First-principles data

tetragonal AgAl5 (#123) was studied in DFT (r2SCAN), where its shortest Al–Al distance equals 2.81 Å and its Ag–Al nearest-neighbor distance equals 2.84 Å.